{"formula": "Mo2GaC MAX phase", "sg": "P63/mmc", "case": "+2% biaxial strain in the (0001) plane", "xc": "HSEsol", "volume per atom [Å³ per atom]": 13}
{"formula": "S₂Te₂TiW", "sg": "P-6m2", "case": "-1% uniaxial strain along [11-20]", "xc": "r2SCAN", "remark": "doubtful: the cells may be in different spin or electronic states, so their differences needn't come from the stated change", "total magnetic moment per atom [μ_B/atom]": 0.0}